First-principles data

Crystal & Symmetry & System & measured & Method & Result \\
\hline
ordered GaTe$_{0.5}$Se$_{0.5}$ & P6$_{3}$mc & 2D form, 2-layer & - & LDA & electron effective mass m* 0.13 m_0 \\
Al$_{3}$IrRh$_{2}$ & C2/m & (001) surface plane, 12.6 Å thick & - & PBEsol & N(E) within ~0.2 eV of E$_{F}$ 0.289 states/eV per atom \\
A15 Nb$_{3}$Rh & - & neutral rhodium-on-niobium antisite defect, cell size N$_{atoms}$ = 32 & - & PBE & average nearest-neighbor outward relaxation at the defect site -0.011 Å; largest displacement of a host atom 0.049 Å \\
GeS$_{2}$ & P3$_{2}$21 & - & GeS2 (amorphous, glass): optical gap 3.2 eV (approximate) & HSE06 & calculated band gap 2.66 eV \\